Computed values

With vdW-DF3-opt1, we obtain for a neutral Al interstitial in Al5Ga2P7 in Imm2 (28-atom supercell, elemental reference states) (remark: doubtful: it includes the strain energy of another functional's geometry) a defect formation energy of 3.75 eV.
Calculations on a neutral Y-on-Al antisite in Y2Ga3Al3 in R-3m (32-atom cell, from the pure elements) with PET-OMAD-S (machine-learned potential) yield a defect formation energy of 0.73 eV.
Calculations on a neutral Ge vacancy in a sheet of GeTe (Te-rich limit, 32-atom supercell) with PET-OMAD-S (machine-learned potential) yield a defect formation energy of 0.67 eV.
Calculations on a neutral K interstitial in KBaTa2O6 in Fm-3m (30-atom cell, from the pure elements) with r2SCAN+SOC (remark: doubtful: it includes the strain energy of another functional's geometry) yield a defect formation energy of 6.18 eV.